- bare ruthenium(0001), reaction RuCpEt(CO)2 → C9H9O2Ru* + H* (by C-H scission; RuCpEt(CO)2 = dicarbonyl(cyclopentadienyl)(ethyl)ruthenium) at a full inhibitor layer of butanethiol (bound by BuSH → C4H9S* + ½ H2; 5.7 per nm²), less one molecule per cell,, slab cell with a surface area of 1.57 nm²: r2SCAN+rVV10 (remark: an unconfirmed saddle) reacting C-H distance at the transition state 1.37 Å, reacting H-Ru distance at the transition state 1.67 Å, reacting C-Ru distance at the transition state 2.70 Å